compound & space group & system & functional & remark & energy of the highest transition state relative to the substitutional impurity [eV] \\
\hline
titanium & P6$_3$/mmc & $\mathrm{Co_{i}}$ diffusion & RPBE on r2SCAN geometries & the same calculation in r2SCAN missed its lab check; a lower path may be missing & 0.83 \\
Zr & P63/mmc & Ag migration by the interstitial mechanism & optB86b-vdW on r2SCAN geometries & the same calculation in r2SCAN missed its lab check & 2.53 \\